r2SCAN gives ZnRh4B3 (space group Pmmm) a transport spin polarization (negative if minority spins dominate) of 0.0 %, a smallest principal value of the plasma frequency tensor of 3.56 eV, a highest Drude plasma frequency along any direction of 5.65 eV, a resistivity–mean free path product of 13.5 10⁻¹⁶ Ω m², a ρλ along the best axis of 9.6 10⁻¹⁶ Ω m² and a product of bulk resistivity and mean free path along the least favourable axis of 28.5 10⁻¹⁶ Ω m².
r2SCAN gives RuNiLiGe (space group P4/nmm) a transport spin polarization (negative if minority spins dominate) of 0.0 %, a smallest principal value of the plasma frequency tensor of 3.87 eV, a highest Drude plasma frequency along any direction of 5.46 eV, a resistivity–mean free path product of 10.1 10⁻¹⁶ Ω m², a ρλ along the best axis of 8.2 10⁻¹⁶ Ω m² and a product of bulk resistivity and mean free path along the least favourable axis of 18.8 10⁻¹⁶ Ω m².
r2SCAN+rVV10 predicts that PdTeSe (space group P3m1) has a transport spin polarization (negative if minority spins dominate) of 0.0 %, an RMS Fermi velocity vF,rms of 6.97 10⁵ m/s, a smallest principal value of the plasma frequency tensor of 4.57 eV, a resistivity–mean free path product of 14.7 10⁻¹⁶ Ω m², a ρλ along the best axis of 13.8 10⁻¹⁶ Ω m² and a product of bulk resistivity and mean free path along the least favourable axis of 16.9 10⁻¹⁶ Ω m².
PBE predicts that ScY4Ge3 (space group P-31m) has a transport spin polarization (negative if minority spins dominate) of 0.0 %.
r2SCAN+rVV10 predicts that Chevrel-phase Mo3Te4 has a transport spin polarization (negative if minority spins dominate) of 0.0 %, an RMS Fermi velocity vF,rms of 1.97 10⁵ m/s, a smallest principal value of the plasma frequency tensor of 0.83 eV, a resistivity–mean free path product of 82.0 10⁻¹⁶ Ω m², a ρλ along the best axis of 70.8 10⁻¹⁶ Ω m² and a product of bulk resistivity and mean free path along the least favourable axis of 119.9 10⁻¹⁶ Ω m².
r2SCAN predicts that Y2Ni2Al (space group Immm) has a transport spin polarization (negative if minority spins dominate) of 0.0 %, a smallest principal value of the plasma frequency tensor of 2.64 eV, a highest Drude plasma frequency along any direction of 4.88 eV, a resistivity–mean free path product of 15.2 10⁻¹⁶ Ω m², a ρλ along the best axis of 10.9 10⁻¹⁶ Ω m² and a product of bulk resistivity and mean free path along the least favourable axis of 26.7 10⁻¹⁶ Ω m².
r2SCAN predicts that Mn3GeH (space group Pm-3m) has a transport spin polarization (negative if minority spins dominate) of 0.0 %, a smallest principal value of the plasma frequency tensor of 3.08 eV, a highest Drude plasma frequency along any direction of 3.08 eV, a resistivity–mean free path product of 18.7 10⁻¹⁶ Ω m², a ρλ along the best axis of 18.7 10⁻¹⁶ Ω m² and a product of bulk resistivity and mean free path along the least favourable axis of 18.7 10⁻¹⁶ Ω m².
r2SCAN+D4 gives RhTe3 (space group Pnma) a transport spin polarization (negative if minority spins dominate) of 0.0 %, an RMS Fermi velocity vF,rms of 4.78 10⁵ m/s, a smallest principal value of the plasma frequency tensor of 1.20 eV, a plasma frequency along the direction where it is highest of 4.16 eV, a resistivity–mean free path product of 35.8 10⁻¹⁶ Ω m² and a ρλ along the best axis of 14.9 10⁻¹⁶ Ω m².
r2SCAN+rVV10 predicts that La3Ge2IBr2 (space group C2/m) has a transport spin polarization (negative if minority spins dominate) of 0.0 %, an RMS Fermi velocity vF,rms of 3.55 10⁵ m/s, a smallest principal value of the plasma frequency tensor of 0.51 eV, a resistivity–mean free path product of 60.3 10⁻¹⁶ Ω m², a ρλ along the best axis of 22.5 10⁻¹⁶ Ω m² and a product of bulk resistivity and mean free path along the least favourable axis of 605.3 10⁻¹⁶ Ω m².
r2SCAN+rVV10 gives Hf2NCl2 (space group P-3m1) a transport spin polarization (negative if minority spins dominate) of 0.0 %, an RMS Fermi velocity vF,rms of 8.19 10⁵ m/s, a smallest principal value of the plasma frequency tensor of 0.54 eV, a resistivity–mean free path product of 19.6 10⁻¹⁶ Ω m², a ρλ along the best axis of 13.1 10⁻¹⁶ Ω m² and a highest Drude plasma frequency along any direction of 5.57 eV.
r2SCAN+rVV10 predicts that AlTh2 (space group I4/mcm) has a transport spin polarization (negative if minority spins dominate) of 0.0 %, an RMS Fermi velocity vF,rms of 4.22 10⁵ m/s, a smallest principal value of the plasma frequency tensor of 3.55 eV, a resistivity–mean free path product of 13.6 10⁻¹⁶ Ω m², a ρλ along the best axis of 9.4 10⁻¹⁶ Ω m² and a product of bulk resistivity and mean free path along the least favourable axis of 17.6 10⁻¹⁶ Ω m².
r2SCAN predicts that YRuSi (space group Pnma) has a transport spin polarization (negative if minority spins dominate) of 0.0 %, a smallest principal value of the plasma frequency tensor of 2.02 eV, a highest Drude plasma frequency along any direction of 3.81 eV, a resistivity–mean free path product of 16.9 10⁻¹⁶ Ω m², a ρλ along the best axis of 11.4 10⁻¹⁶ Ω m² and a product of bulk resistivity and mean free path along the least favourable axis of 30.6 10⁻¹⁶ Ω m².